crystal; system; method; remark; La–As stretching force constant for the 3 nearest As atoms among the neighbors of La and of its initial site [eV/Å²]; La–As bond-stretching force constant (4th closest As atom among the neighbours of La and of its original site) [eV/Å²]
zinc blende gallium arsenide; La(Ga) center, charge state 0, optimized geometry with off-center La; HSE06; "from a small supercell, whose images affect the defect strongly; rough, as an atom is too loosely held to be harmonic"; 7.9; 2.1